Y7LuC3N [No. 160], at a pressure of 1.5 GPa
functional: PBEsol
theoretical bandgap energy: 0.00 eV

Sr3MoS6 [C2/m]
functional: LDA
theoretical bandgap energy: 0.00 eV

HP1-SiS2, [010]–[100] shear strain: +1.2%
functional: GW (G0W0 from r2SCAN)
theoretical bandgap energy: 5.04 eV

CSe2 [No. 136], at a pressure of 3 GPa
functional: B3LYP
theoretical bandgap energy: 2.61 eV

Li2TaBiSe6 [No. 148]
functional: HSE06
theoretical bandgap energy: 0.00 eV

SrAg2GeS2Se2 [No. 1], P1 atomic arrangement with 56% mixed pairs
functional: PBEsol
remark: doubtful: the gap is so narrow that the bands may be crossed or inverted
theoretical bandgap energy: 0.05 eV

HfMn2As2 [No. 139], (110) plane strained biaxially by +1%, remaining dimensions unchanged
functional: MS1
theoretical bandgap energy: 0.00 eV

Mg4ZrScFe2Rh8 [I4/mmm]
functional: PBEsol+DMFT
theoretical bandgap energy: 0.00 eV